Calculations on LiOH (anhydrous lithium hydroxide) in P4/nmm with r2SCAN+D4 yield a crystallographic density D_x of 1.54 g cm⁻³ and an energy above the lowest-energy combination of other phases of 5 meV atom⁻¹. Measurements on it find a density of 1.46 g/cm³ (tetragonal, 298 K).